With r2SCAN+rVV10, we obtain for monoclinic HfMoSe4 [C2/m] an average Mo-site bond length (6 nearest neighbors) of 2.597 Å.